First-principles data

| Crystal | Space group | Theory | Result |
|---|---|---|---|
| Hg2 Mo1 O6 Se1 | #57 | G0W0@r2SCAN (with r2SCAN's spin-orbit coupling added) | calculated minimum direct band gap (G0W0+SOC) 3.78 eV; calculated ΔEg (direct minus fundamental, SOC-corrected G0W0) 0.27 eV |
| Rh1 W31 | #225 | r2SCAN meta-GGA | formation enthalpy 0.03 eV atom⁻¹ |